Computed values

We ran HISS on an O vacancy with added NH near the interface of amorphous SiO2 on amorphous InGaZnO4 (model 2) (1.3 Å into the amorphous InGaZnO4 from interface 2) (remark: one site in one model; a lower structure may be missing; the passivant doesn't stay bonded at the defect; includes a wider rearrangement of the stack; an unsure charge correction; not checked against measurements) and found that its BE w.r.t. free NH radical (E_F at amorphous InGaZnO4 VB maximum, positive = bound) is 12.88 eV and its energy gained on binding a free NH radical with the Fermi energy at midgap in amorphous InGaZnO4 is 5.78 eV. When Cu interstitial at a perfect basal screw dislocation in GaN (space group #186) (Burgers vector 1/3⟨11-20⟩, line along ⟨11-20⟩, core structure: shuffle set, in the middle of a six-membered ring, one defect per 12.7 Å of line) is calculated with r2SCAN meta-GGA, the nearest-neighbor distance of Cu at the dislocation core, charge state +1 is 1.81 Å, the net atomic charge of Cu at the dislocation core from Löwdin population analysis, charge state +1 is 0.94 e, the core-centre distance of the minimum-energy site, charge +1 is 1.7 Å and the excess Voronoi volume, in the undecorated dislocation core, of the lowest-energy site for defect charge +1 is 1.7 %.